First-principles data

[r2SCAN] Y2Mn2Co15 [R-3m]: volume per atom = 12.9 Å³ per atom
[r2SCAN] (151) Y3Ni2Ga7 surface [Cmmm], no spin: E_vac − EF = 3.94 eV
[HSE06] Cs3OCl [Pnma]: calculated direct band gap = 2.91 eV
[r2SCAN] kalsilite (KAlSiO4) [P63]: crystallographic density Dx = 2.61 g cm⁻³, decomposition energy (negative if stable) = -52 meV per atom, atomisation energy per atom = 5.95 eV/atom; vs experimental value: density 2.61 g/cm³ (kalsilite, hexagonal, specific gravity of mineral)
[the RPA on a reaction (on r²SCAN's orbitals)] RbCu2VS4 [Ama2]: energy required to release solid sulfur (RPA) = 1.03 eV per S atom
[r2SCAN] Na2BaCuV2O8 [C2/c]: bulk modulus B0 = 73 GPa
[r2SCAN] Li2Pt2H5 [Imma]: mass loss as H2 in the first decomposition step = 0.11 %
[diffusion Monte Carlo on cohesion (with LDA's fixed nodes, against r²SCAN+rVV10)] CaMg2P2 [P-3m1]: change in cohesive energy on going from DFT to diffusion QMC = -0.28 eV/atom